Calculated properties

* TaTiHf<sub>2</sub>Pb<sub>2</sub>BaKS<sub>12</sub> [P-1]: r2SCAN meta-GGA mass density 5.58 g cm⁻³, energy above the convex hull of competing phases 31 meV per atom, cohesion energy 4.95 eV atom⁻¹
* β-B2O3 [Cmc21], temperature: 300, bands: hse06, carriers: electrons, doping: 19: strained cells' levels (r2SCAN, without spin-orbit coupling) deformation potential Ξ of the conduction band 9.9 eV
* filled skutterudite Fe<sub>4</sub>CeP<sub>12</sub>: Boltzmann equation in the hybrid HSE06 average phonon linewidth as a percentage of frequency at room temperature from a BTE calculation at the HSE06 level 0.20 %
* ScSbTe<sub>3</sub> [Pnma]: r2SCAN+rVV10 mass density 5.62 g cm⁻³, energy above the convex hull of competing phases 21 meV per atom, cohesion energy 3.67 eV atom⁻¹
* Cs2RbHf3Ge3SbO16 [Pc], (010) surface: r2SCAN meta-GGA (remark: perhaps lowered by a distortion) E<sub>surf</sub> 1.11 J/m²
* In<sub>3</sub>PtRhRuZr<sub>3</sub> [P-6]: DFT-LDA shear modulus 56 GPa, modulus of elasticity in tension 150 GPa
* LaZn2Si2 [I4/mmm]: r2SCAN meta-GGA shear modulus 40 GPa, modulus of elasticity in tension 105 GPa
* sulvanite-type VCu<sub>3</sub>Te<sub>4</sub>, temperature: 600, bands: hse06, carriers: holes, doping: 19: strained cells' stresses (r2SCAN) longitudinal modulus M passed to AMSET 59 GPa
* Ag<sub>2</sub>BaGeS<sub>4</sub> [I-42m]: HSE06 hybrid DFT calculated band gap E<sub>g</sub> 1.70 eV; vs expt.: band gap = 2.02 eV (tetragonal)
* LaMnGaO5 [Pbam], temperature: 300, mass of: La, mass: 209.0: Boltzmann equation in PET-OMat, on a structure that the potential relaxed and DFT didn't, with La's mass set to 209 wave-like tunneling fraction of κ<sub>L</sub> at room temperature from the Boltzmann transport equation with a machine learning potential and one element's atomic mass altered 11.74 %, four-phonon scattering fraction for heat-carrying phonons at room temperature (BTE, MLIP, one element's mass changed) 4.6 %, phonon MFP at 50% κ<sub>L</sub> accumulation at room temperature from the MLIP-based BTE with the atomic mass of one element modified 30.4 nm, phonon BTE thermal conductivity in the a direction at room temperature from an ML potential with a modified mass for one atomic species 3.79 W/m-K, b-axis lattice thermal conductivity κ<sub>lat</sub> at room temperature with mass substitution on one element (machine-learned interatomic potential, phonon BTE) 3.85 W/m-K, c-axis κ<sub>L</sub> at room temperature (MLIP, phonon BTE, one element's mass modified) 4.60 W/m-K
* TlAgZn2As2S6 [I222], temperature: 300: r2SCAN meta-GGA phonon thermal conductivity along the c axis at room temperature from r2SCAN Boltzmann transport calculations 0.54 W/m-K
* CdIn2TiO6 [R3]: r2SCAN meta-GGA mass density 6.64 g cm⁻³, energy above the convex hull of competing phases 46 meV per atom, cohesion energy 4.91 eV atom⁻¹
* Ta2O5 [Pmmn]: r2SCAN meta-GGA formation energy per atom -3.08 eV atom⁻¹; vs expt.: Ta2O5 (β): formation enthalpy = -489 kcal/mol (powder, 298.15 K, combustion bomb calorimetry)
* Re<sub>2</sub>WTe<sub>4</sub> [P-1], temperature: 600, bands: hse06, carriers: electrons, doping: 19: strained cells' levels (r2SCAN, without spin-orbit coupling) deformation potential Ξ of the conduction band 0.8 eV
* SmY2Ta3O12 [P2/c]: r2SCAN meta-GGA ion-clamped dielectric constant 4.31, frequency of the softest optical mode at the Brillouin-zone center 52 cm^-1, maximum phonon frequency ω<sub>max</sub> at Γ (with NAC) 832 cm^-1, lowest polar phonon frequency 154 cm^-1, birefringence in the static limit 1.04
* ErNiZnSi2 [P4/nmm]: r2SCAN meta-GGA formation energy per atom -0.70 eV atom⁻¹
* PtNiO<sub>3</sub> [R3c]: r2SCAN meta-GGA incompressibility 226 GPa
* ordered Ga<sub>0.8</sub>Al<sub>0.2</sub> [I4/m]: DFT (PBEsol) mean atomic volume 17.3 Å³/atom
* Cd<sub>2</sub>Li<sub>4</sub>P<sub>2</sub>Se [P-3m1]: r2SCAN+D4 mean atomic volume 18.6 Å³/atom
* cubic Laves phase LuCo2 [Fd-3m], (111) surface: r2SCAN meta-GGA workfunction 2.83 eV
* Cu2MgIn2S5 [Cm], (010) surface: r2SCAN meta-GGA E<sub>surf</sub> 0.58 J/m²
* Mg<sub>2</sub>ErS<sub>3</sub> [P-3m1]: r2SCAN meta-GGA mean atomic volume 18.5 Å³/atom
* GeAsSe(001) surface [Pnna]: r2SCAN+D4 ionization potential 5.89 eV
* VO<sub>2</sub>(M), gap: own, wavelength: 365, period: 100, width: 30, height: 150: r2SCAN+U, with independent particles film refractive index at 365 nm 3.32, extinction coefficient κ of the film at a wavelength of 365 nm 1.32